Q: What does GGA-PBEsol give for monoclinic GeNiPtSi in Pm, No. 6?
A: The mean interatomic distance between nickel and its 10 nearest neighbouring atoms is 2.560 Å.